{"formula": "Yb₂AgAuIn₄ intermetallic", "sg": "Amm2", "case": "uniaxial strain ε = +3% along [010]", "xc": "DFT (PBEsol)", "mean atomic volume [Å3/atom]": 22.9}